## orthorhombic Mg7La (Immm, No. 71)
r2SCAN+rVV10 results
net moment: 0.00 μB per atom